DFT results

Within r²SCAN molecular dynamics, the recoil ejection of HfBr2 from the surface of bromine-modified reconstructed m-HfO$_2$(001), with O replaced by 2 Br (2.8 per 100 Å²) (11.77 eV recoil along the outward surface normal applied to HfBr$_2$ as a unit, bridging ligands included, 3 Hf-O and 2 Br-Hf surface bonds, Hf 2.47 Å beneath the topmost atom, 1.06 nm² supercell, T = 0 K, single MD trajectory) (remark: may be off, as the trajectory didn't conserve energy well) is found to have a PE gain (t = 284.03 fs) of 7.78 eV and a PE gain (t = 380.03 fs) of 8.56 eV.